DFT results

compound & space group & functional & calculated VBM–CBM gap [eV] \\
\hline
WB$_{2}$S$_{4}$ & P$\bar{6}$, #174 & hybrid DFT (HSE06) & 2.3 \\